DFT results

Q: What does r2SCAN meta-GGA give for B2NSb (P3m1) (+1% biaxial strain in the (0001) plane)?
A: The volume per atom is 12.3 A^3/atom.

Task: estimate the DFT (PBEsol) result for stannite Cu2CdSnSe4 (-0.5% biaxial strain in the (001) plane) (remark: doubtful).
Answer: εzz (z normal to the (001) plane) 0.734 %

Task: estimate the DFT (PBE) result for HgS (P3221).
Answer: ρ 6.839 g cm⁻³, average nearest-neighbor distance ⟨dNN⟩ 2.374 Å, a 4.477 Å, unit-cell edge length c 9.764 Å and average of the 2 shortest interatomic distances from the S site 2.374 Å
Experiment gives it a density of 8.1 g/cm³ (cinnabar) and a = 4.149, c = 9.495 Å (cinnabar, 298 K, X-ray diffraction).

Task: estimate the vdW-DF result for Mg3ZrHf2O9 (P4/mmm).
Answer: calculated minimum direct energy gap 1.306 eV

Q: What does GW (G₀W₀@PBE) give for zinc-blende CdS (at 2 GPa)?
A: The calculated minimum direct energy gap is 2.012 eV.
Experiment gives CdS (sphalerite, F-43m) at ambient pressure a band gap of 2.42 eV (298 K).

Task: estimate the DFT (PBE) result for BiIn2GaSe6 (R3) (+1.8% shear strain between [11-20] and [0001]).
Answer: E_strain 0.418 meV/atom and σ_shear 0.280 GPa

Q: What does DFT-LDA give for Sn5Ge11 (P3m1)?
A: The heat of formation is 0.07 eV atom⁻¹.

Task: estimate the PET-MAD-S 1.6 (machine-learned potential) result for B20 NiSi (P213) (-0.8% biaxial strain in the (001) plane).
Answer: E_strain 0.170 meV/atom and avg. in-plane stress (+ = tension) -0.223 GPa

Q: What does r2SCAN meta-GGA give for Nb2CN (Cmmm) (Cmmm order)?
A: The calculated band-gap energy is 0.00 eV.

Task: estimate the DFT (PBEsol) result for Ca4Bi2O (I4/mmm) (+3% uniaxial strain along [001], other dimensions held).
Answer: lowest q = 0 optical phonon frequency ν_opt (minus sign if imaginary) -69.82 cm^-1

Q: What does DFT (PBE) give for α-Ti (P63/mmc) (-1% biaxial strain in the (0001) plane) (remark: without LO-TO splitting)?
A: The highest Γ-point phonon frequency is 182 cm^-1.

Q: What does PET-OMAD-S (machine-learned potential) give for InB2N2P (P3m1) (remark: doubtful: the cell is unstable against strain in DFT)?
A: The stiffness matrix element C11 is 163.5 GPa, the stiffness matrix element C12 is 198.8 GPa, the stiffness matrix element C13 is 105.0 GPa, the stiffness matrix element C33 is 435.4 GPa and the stiffness matrix element C44 is 80.42 GPa.

Q: What does DFT (PBEsol) give for YSc3GaN5 (Cm)?
A: The CBM effective mass is 0.27 m_e.

Q: What does GW (G₀W₀@PBEsol) give for BiScO3 (R3c) (-1.5% biaxial strain in the (0001) plane)?
A: The calculated minimum direct energy gap is 4.091 eV.

Q: What does DFT (PBEsol) give for CuCNO (R3m)?
A: The ρ is 3.681 g cm⁻³, the average nearest-neighbor distance ⟨dNN⟩ is 1.350 Å, the a is 3.174 Å, the unit-cell edge length c is 16.37 Å and the average distance from the O site to its first coordination shell is 1.260 Å.

Task: estimate the DFT (PBE) result for MnP-type PtSi (+1.6% uniaxial strain along [001]).
Answer: largest Si–ligand distance in the first coordination shell 2.880 Å and mean strain normal to the load axis -0.539 %